[r²SCAN] CrPd5Ag2 (I4/mmm): states at the Fermi level per eV per atom of its element (Cr 3d) = 1.26, states at the Fermi level per eV per atom of its element (Pd 4d) = 0.83, states at the Fermi level per eV per atom of its element (Ag 4d) = 0.060
[r²SCAN] SrP₈N₁₄ (Cmcm, no. 63): hole mass (along b) = 1.8 m_e, hole mass (along c) = 4.7 m_e, hole mass (along a) = 6.3 m_e
[r²SCAN] Sr3MnN3 (P63/m): site moments (Mn) = 1.29 μB
[r²SCAN] Na2SnO3 (C2/c): mean Bader charge (Na) = 0.86 e, mean Bader charge (Sn) = 2.47 e, mean Bader charge (O) = -1.40 e